Calculated properties

[r2SCAN] V₅W₅Si₆ (space group Cm, no. 8): average Bader charge of V = 0.92 e, average Bader charge of W = 0.08 e, average Bader charge of Si = -0.84 e
[r2SCAN] Ca₂Zn₂In (space group Immm, no. 71): absorptive part of the interband relative permittivity at 0.5 eV = 27, absorptive part of the interband relative permittivity at 0.75 eV = 23, absorptive part of the interband relative permittivity at 1 eV = 45, absorptive part of the interband relative permittivity at 1.25 eV = 42, absorptive part of the interband relative permittivity at 1.5 eV = 31, absorptive part of the interband relative permittivity at 2 eV = 13
[r²SCAN+rVV10 shifted to the HSE06 gap] FrTiTe₂ (space group C2/c, no. 15): n (E ∥ b, λ = 589 nm) = 2.34, index of refraction for 589 nm light polarized perpendicular to the bc-plane = 2.37, index of refraction for c-polarized light (589 nm) = 3.03
[r²SCAN+U] CaCoTeO₅ (space group C2/c, no. 15): ρ = 4.87 g cm⁻³